Simulation summary

Within PBEsol, neutral interstitial Rb in Rb3NbSe3Te in R3m (32-site supercell) (remark: doubtful: the moment doesn't fit the electron count, so bands are partly filled on this k-mesh) is found to have a cell spin magnetic moment of 0.839 Bohr magnetons and a largest local magnetic moment (spin contribution) of 0.163 Bohr magnetons.
Within HSE06, a neutral Ca vacancy in Ca2Ag4Al5 in Fmmm (33-atom cell) is found to have a density of states within about 0.4 eV of the Fermi energy of 0.292 states/eV per atom.
CuAsSe2 in Pnma was studied in MACE-MPA-0+D3(BJ) (machine-learned potential), where its bulk modulus B0 equals 50 GPa.
Al on the In site in HfFeRhIn in F-43m (site fraction 1/8) was studied in SevenNet-l3i5 (machine-learned potential), where its substitution energy equals -0.97 eV.
A neutral F vacancy in K2PdF4 in P4/mmm (28-atom supercell, referenced to the pure elements) was studied in HSE06 (remark: doubtful: it includes the strain energy of another functional's geometry), where its ΔEf equals 3.88 eV.
Within HSE06, ScPdP in Pnma (remark: doubtful: it includes the strain energy of another functional's geometry) is found to have a heat of formation of -1.46 eV per atom.
Within MACE-MPA-0 (machine-learned potential), a neutral N vacancy (site 5 of 5) in Ga6N5Sb in Pm (24-atom supercell, referenced to the pure elements) is found to have a ΔEf of 1.89 eV.
Sc on the Ta site in cubic Laves phase TaCr2 (site fraction 1/8) was studied in r2SCAN, where its substitution energy equals 0.54 eV.
Within HSE06, Sc4Ni3In in C2/m is found to have a density of states within about 0.4 eV of the Fermi energy of 0.475 states/eV per atom.
The (001) surface of ErTiGe in P4/nmm (7.6 Å thick film) was studied in PBEsol+DMFT, where its long-time d-shell moment in the paramagnet (maximum over sites) equals 0.362 Bohr magnetons, its instantaneous d-shell moment (maximum over sites) equals 1.657 Bohr magnetons and its quasiparticle mass renormalisation equals 1.352.
Within r2SCAN+D3(BJ), neutral F at an interstitial site in LiYB4H16 in P-42m (44-atom supercell, referenced to the pure elements) is found to have a ΔEf of -0.72 eV.
Within r2SCAN, neutral antisite Cu on the Al sublattice (next to 2 Al, 4 Cu, 3 Nb and 3 Ta) in TaNbCu2Al2 in Amm2 (36-atom supercell, referenced to the pure elements) is found to have a ΔEf of 1.27 eV.
Se on the Sb site (site 1 of 2) in Zn2Sn2AsSb3 in C2 (site fraction 1/12) was studied in HSE06 (remark: doubtful: it includes the strain energy of another functional's geometry), where its substitution energy equals 0.02 eV.
Within PBEsol, Hg2ZnCdS4 in Cm is found to have a mean separation ⟨d⟩ between mercury and its 4 closest neighbors of 2.544 Å.
Within PBEsol, Pt substituting for Pd (next to 2 Cr, 8 Pd and 2 Zn) in CrPd6Zn in Pmmm (1 in 24) is found to have a substitution energy of -0.17 eV.
Within HSE06, Si on the N site (site 1 of 3) in InGa5N3As3 in P3m1 (site fraction 1/12) (remark: doubtful) is found to have a cell spin magnetic moment of 0.500 Bohr magnetons and a largest local magnetic moment (spin contribution) of 0.070 Bohr magnetons.